Calculated properties

La2AsSb (space group P6_3/mmc, #194), (11-20) surface, 4.4 Å thin film | HISS | calculated E_g (direct): 1.305 eV
intermetallic Pu2Pd2In (space group P4/mbm, #127), (100) surface, 7.4 Å thin film | PBEsol+SOC (remark: not the ground state) | specific surface energy: 1.46 J/m2